amorphous HfO2 between TaN(001) electrodes with 4.8 more O per nm², N atom (bonded to 5 Ta at 2.11 to 2.34 Å and 1 Hf at 2.51 Å; 3.0 Å from the defect's centre; 0.4 Å outside the electrode's outer plane) at H on O's site (1.9 Å into the amorphous HfO2 from the electrode's outer plane) in a stack by r2SCAN ΔSCF (remark: atoms' shifts narrowly missed their lab check; one small model of the interface; the stack has a lower, rebuilt form; includes a wider rearrangement of the stack; atoms move off their sites) → N 1s CLS vs. the same atom with the defect absent 0.60 eV
hydroxylated α-cristobalite SiO₂(101) (single silanols, 4.9 OH/nm²), N atom (in C8H24N4O3Ta; bonded to 2 C and Ta; accepting an H bond from O; N-C 1.43 to 1.47 Å, N-Ta 2.17 Å; one of 3 alike) of the adsorbed product of the step O-Ta(NMe2)4* + O3 → O-Ta(NMe2)3(NMeCH2-OOOH)* (earlier: Ta(NMe2)5 binds at O-H and loses NMe2 as HNMe2), coverage 0.61 per nm² by r2SCAN ΔSCF on r2SCAN+rVV10 geometries (remark: not checked against measurements; the product may have lower forms) → nitrogen 1s core-level binding-energy shift relative to N bonded to 2 C and Ta in gaseous Ta[N(CH3)2]5, mean of 5 atoms of this kind 0.56 eV, ground-state (initial-state) contribution to the N 1s binding-energy shift relative to N bonded to 2 C and Ta in gaseous Ta(NMe2)5, averaged over 5 such atoms 1.11 eV, final-state contribution to the N 1s core-level shift vs. N bonded to 2 C and Ta in gas-phase Ta(NMe2)5, averaged over 5 such atoms -0.55 eV
fully strained Al₀.₂₅Ga₀.₇₅N on (0001) GaN, N atom (bonded to 1 Al at 1.90 Å and 3 Ga at 1.94 to 1.97 Å; 3.2 Å from the defect's centre; 1.6 Å into the Al0.25Ga0.75N from the interface at the N face (000-1) of GaN) at an N vacancy (charge +1; 1.6 Å into the Al0.25Ga0.75N from the interface at the N face (000-1) of GaN) in a stack by HSE06 ΔSCF (remark: atoms' shifts narrowly missed their lab check; one small model of the interface; the alloy is an ordered stand-in; includes this model's interface dipole) → N 1s core-level shift (CLS) from the mean binding energy inside the GaN in the absence of the defect 0.28 eV
bare m-HfO₂(1̄11) surface, N atom (bonded to 2 C and Hf) of intact adsorbed HfCp(NMe2)3, coverage 0.76 per nm² by r2SCAN ΔSCF on r2SCAN+rVV10 geometries (remark: not checked against measurements) → N 1s CLS referenced to N bonded to 2 C and Hf in free CpHf(NMe2)3, average of 3 like atoms -0.43 eV, ΔE_IS(N 1s) relative to N bonded to 2 C and Hf in gaseous HfCp(NMe2)3, averaged over 3 such atoms 0.59 eV, screening part of the nitrogen 1s chemical shift, ref. N bound to 2 C and Hf in gaseous (C5H5)Hf(NMe2)3, averaged over 3 such atoms -1.02 eV
amorphous ZrO2 between TiN(001) electrodes with 5.2 more O per nm², N atom (bonded to 5 Ti at 2.06 to 2.15 Å; 3.1 Å from the defect's centre; in the electrode's outer plane) at N on O's site (2.0 Å into the amorphous ZrO2 from the electrode's outer plane) in a stack by PBEsol ΔSCF on r2SCAN geometries (remark: atoms' shifts narrowly missed their lab check; one small model of the interface) → N 1s CLS vs. the same atom with the defect absent -0.12 eV, initial-state term of ΔE_B(N 1s) relative to the same atom in the defect-free model -0.13 eV, N 1s chemical shift due to final-state effects, relative to the same atom in the defect-free system 0.01 eV
In₂O₃(111) (bixbyite, hydroxylated, bridging OH: 3.4 nm⁻²), N atom (in C12H33HfN4; bonded to H, 2 C and Hf; donating an H bond to O) of reacted Hf(NEtMe)4 (turned into C12H33HfN4 (with H from the slab, on O)), coverage 0.56 per nm² by PBEsol ΔSCF on r2SCAN+rVV10 geometries (remark: not checked against measurements; other products may be lower) → XPS chemical shift of N 1s referenced to N bonded to 2 C and one Hf in TEMAHf vapor 1.18 eV
(1̄11)-oriented monoclinic ZrO₂ after surface hydroxylation (4.5 × 10¹⁴ OH/cm² in bridging sites), N atom (bonded to 2 C and Ti; one of 2 alike) of intact adsorbed Ti(NMe2)4, coverage 0.75 per nm² by r2SCAN ΔSCF on r2SCAN+rVV10 geometries (remark: not checked against measurements; a bond of the surface opens) → ΔE_B(N 1s) relative to N bound to 2 C and Ti in TDMAT vapor -0.37 eV, initial-state part of the N 1s shift (relative to N bonded to 2 C and Ti in gaseous Ti(NMe2)4) 0.71 eV, final-state (screening) part of the N 1s shift (relative to N bonded to 2 C and Ti in gaseous Ti(NMe2)4) -1.08 eV
bare, distorted (100) surface of cubic TaN, N atom (bonded to 2 C and W, and to Ta of the surface; one of 2 alike) of intact adsorbed W(NtBu)2(NMe2)2, coverage 0.65 per nm² by PBEsol ΔSCF on r2SCAN+rVV10 geometries (remark: not checked against measurements; the thin slab distorts; the surface is metastable, as it has a lower form; the slab is probably too thin, so it may be 0.4 eV off; at best metastable, as a reacted form is lower; a bond of the surface opens) → core-level N 1s binding-energy shift (relative to N bonded to 2 C and W in gaseous W(NtBu)2(NMe2)2, after adding the adsorbate-free surface's work function) -0.88 eV